A sheet of CdMnBr2Cl2 was studied in PBE+U (remark: doubtful: it includes the strain energy of another functional's geometry), where its mixing enthalpy ΔH_mix with respect to CdMnCl4 and CdMnBr4 in the same 2D structure equals -2.172 meV/atom.